formula	case	functional	remark	result
gaseous InCl3(OH2)	name: aquatrichloroindium	binary-encounter-Bethe (BEB) theory on G0W0 levels//ωB97X-D3(BJ)	not checked against measurements	total electron-impact ionization cross section at 12 eV 0.170 Å²; total electron-impact ionization cross section at 15 eV 2.43 Å²; total electron-impact ionization cross section at 20 eV 6.20 Å²; total electron-impact ionization cross section at 30 eV 11.2 Å²; total electron-impact ionization cross section at 50 eV 15.4 Å²; total electron-impact ionization cross section at 70 eV 16.3 Å²
antipolar Pbca-ZrO$_2$ with 9.38% of the host cations replaced by gallium and 9.38% by vanadium	zero external stress, random alloy modelled by one Zr$_{26}$Ga$_3$V$_3$O$_{64}$ SQS	HSE06 on r²SCAN+rVV10 geometries	not checked against measurements; the polar phase is strongly distorted	highest filled level relative to the polar Pca21 phase's (aligned at the anions) 0.13 eV; lowest empty level relative to the polar Pca21 phase's (aligned at the anions) 0.00 eV
monolayer MoS$_2$ with 2.9 F per nm² added	recoil ejection of MoF3S from the surface, T = 0 K, supercell area 1.40 nm², one trajectory following a 2.295 eV outward normal recoil of the whole MoF$_3$S species, with its Mo atom 1.57 Å deeper than the topmost atom and 1 Mo–S bond to the surface	r²SCAN molecular dynamics	-	force pulling the MoF3S back (at 37.46 fs) 1.83 eV/Å; force pulling the MoF3S back (at 83.23 fs) 1.56 eV/Å; force pulling the MoF3S back (at 158.42 fs) 0.38 eV/Å
clean Cu$_2$O(111)	surface Cu atom (bonded to O, and to N of the adsorbate; 0.3 Å below the adsorbate-free surface's top heavy atom) beside intact adsorbed SiMe3(NMe2), adsorbate coverage of 0.81 per nm²	HSE06 ΔSCF on r²SCAN+rVV10 geometries	its lab check passed, but had no case like this; another termination may be more stable; the surface is metastable, as it has a lower form; its calibration, in a metal, may not carry over; less sure for a transition metal in a compound	core-level Cu 2p3/2 binding energy (from the vacuum level of the adsorbate-free surface, calibrated to one measured line) 937.81 eV